## monoclinic Al7BN8 (space group Cm), Ni_{i}, chemically ordered alloy
r2SCAN meta-GGA results
remark: a lower state may be missing
Ni site-projected magnetic moment inside the PAW augmentation sphere, defect charge +2: 1.18 μ_B
Ni site-projected magnetic moment inside the PAW augmentation sphere, defect charge +1: 0.79 μ_B
Ni site-projected magnetic moment inside the PAW augmentation sphere, defect charge -1: 0.08 μ_B